Computed values

Formula & Space group & System & Theory & Remark & Result \\
\hline
Li & - & (0001) surface slab, thickness ≈ 15 Å, Ag substituted for the outermost Li & DFT (LDA) & - & D(E) averaged from about 0.2 eV below to about 0.2 eV above E$_F$ 0.382 states/eV per atom \\
TiNb$_3$C$_2$N$_2$(100) surface & I4/mmm, tetragonal & 10.9-Å-thick slab & HISS & - & D(E) averaged from about 0.2 eV below to about 0.2 eV above E$_F$ 0.303 states/eV per atom \\
PdAg8 & I4/mmm & (100) surface, 8.6 Å film & DFT (r2SCAN) & - & D(E) averaged from about 0.2 eV below to about 0.2 eV above E$_F$ 0.316 states/eV per atom \\
Sc$_5$Au$_4$In(101) surface & P4/mmm, tetragonal & 6.6-Å-thick slab & r2SCAN+SOC & - & D(E) averaged from about 0.2 eV below to about 0.2 eV above E$_F$ 0.702 states/eV per atom \\
SrN(010) surface & C2/m, monoclinic & 9.3-Å-thick slab & r2SCAN+rVV10 & - & D(E) averaged from about 0.2 eV below to about 0.2 eV above E$_F$ 0.482 states/eV per atom \\
VCu$_2$(10-10) surface & P6/mmm, hexagonal & 14.3-Å-thick slab & DFT (PBEsol) & - & D(E) averaged from about 0.2 eV below to about 0.2 eV above E$_F$ 0.807 states/eV per atom \\
MoVC2 & P-3m1 & (10-10) surface, 12.4 Å film & DFT (LDA) & - & D(E) averaged from about 0.2 eV below to about 0.2 eV above E$_F$ 0.615 states/eV per atom \\
PtTe$_2$ & C2/m, monoclinic & - & rVV10 & - & D(E) averaged from about 0.2 eV below to about 0.2 eV above E$_F$ 0.316 states/eV per atom; mean magnitude of the group velocity on the Fermi surface 5.033 10⁵ m/s \\
Cu$_2$I$_3$(010) surface & Cc, monoclinic & 6.1-Å-thick slab & DFT (PBEsol) & - & D(E) averaged from about 0.2 eV below to about 0.2 eV above E$_F$ 1.411 states/eV per atom \\
RuCo$_2$Ni(11-20) surface & P-6m2, hexagonal & 3.8-Å-thick slab & hybrid DFT (HSE06) & doubtful: the cells may be in different spin or electronic states, so their differences needn't come from the stated change & D(E) averaged from about 0.2 eV below to about 0.2 eV above E$_F$ 0.288 states/eV per atom; degree of spin polarisation around E$_F$ -26.78 % \\
MgHf$_4$Zn$_5$(110) surface & P4/mmm, tetragonal & 9.1-Å-thick slab & DFT (r2SCAN) & - & D(E) averaged from about 0.2 eV below to about 0.2 eV above E$_F$ 0.701 states/eV per atom \\
V5Ru2 & C2/m & (100) surface, 4.6 Å film & BEEF-vdW & - & D(E) averaged from about 0.2 eV below to about 0.2 eV above E$_F$ 1.561 states/eV per atom \\
CaVGe$_3$(10-10) surface & P6$_3$/mmc, hexagonal & 21.3-Å-thick slab & r2SCAN+D3(BJ)-ATM & - & D(E) averaged from about 0.2 eV below to about 0.2 eV above E$_F$ 0.307 states/eV per atom \\
TiNbRu$_3$Al & Amm2, orthorhombic & - & r2SCAN-L & - & D(E) averaged from about 0.2 eV below to about 0.2 eV above E$_F$ 0.197 states/eV per atom \\
Pd$_3$Ni$_2$ & C2/c, monoclinic & - & hybrid DFT (HSE06) & - & D(E) averaged from about 0.2 eV below to about 0.2 eV above E$_F$ 0.343 states/eV per atom; degree of spin polarisation around E$_F$ -42.45 %; maximum site-projected spin moment 1.488 μ_B \\
TaW$_6$ & - & (10-10) surface slab, roughly 10 Å in thickness, a {541} face of the cubic parent, outermost tungsten substituted with rhenium & DFT (r2SCAN) & - & D(E) averaged from about 0.2 eV below to about 0.2 eV above E$_F$ 0.582 states/eV per atom \\
SrYZn$_2$Ga$_2$ & P-3m1, trigonal & - & mBEEF & - & D(E) averaged from about 0.2 eV below to about 0.2 eV above E$_F$ 0.373 states/eV per atom \\
Y$_3$PtPd$_2$Sn$_3$ & P-62m, hexagonal & - & DFT (PBEsol) & - & D(E) averaged from about 0.2 eV below to about 0.2 eV above E$_F$ 0.333 states/eV per atom; arithmetic mean of the Voigt and Reuss shear moduli 52.05 GPa; isotropic Young's modulus in the Voigt–Reuss–Hill (VRH) scheme 135.1 GPa; C$_{11}$ 182.3 GPa; C$_{12}$ 69.20 GPa; C$_{13}$ 89.09 GPa \\
Sc$_2$PBi(11-20) surface & R3m, rhombohedral & 5.6-Å-thick slab & hybrid DFT (HSE06) & doubtful: the run may have ended in a false, metastable or unconverged electronic or spin state & D(E) averaged from about 0.2 eV below to about 0.2 eV above E$_F$ 0.373 states/eV per atom \\
Ru2Ni3Cu2 & R-3m & - & DFT (PBEsol) & - & D(E) averaged from about 0.2 eV below to about 0.2 eV above E$_F$ 1.276 states/eV per atom; degree of spin polarisation around E$_F$ -44.52 %; arithmetic mean of the Voigt and Reuss shear moduli 92.79 GPa; isotropic Young's modulus in the Voigt–Reuss–Hill (VRH) scheme 244.8 GPa; C$_{11}$ 379.5 GPa; C$_{12}$ 183.3 GPa \\
CaCu$_2$Zn$_2$ & I4/mmm, tetragonal & - & BLYP & - & D(E) averaged from about 0.2 eV below to about 0.2 eV above E$_F$ 0.467 states/eV per atom \\
Ta2Mo2C3 & C2/m & (010) surface, 4.6 Å film & r2SCAN+D3(BJ) & doubtful & D(E) averaged from about 0.2 eV below to about 0.2 eV above E$_F$ 0.465 states/eV per atom \\
W2Co3Pt4 & C2/m & (110) surface, 10.3 Å film & DFT (PBEsol) & - & D(E) averaged from about 0.2 eV below to about 0.2 eV above E$_F$ 1.002 states/eV per atom; degree of spin polarisation around E$_F$ -33.75 %; maximum site-projected spin moment 1.432 μ_B \\
LaRu$_2$Sb$_2$ & - & (101) surface slab, film thickness ~8 Å, plane indexed on the ordered lattice & MS0 & - & D(E) averaged from about 0.2 eV below to about 0.2 eV above E$_F$ 0.791 states/eV per atom \\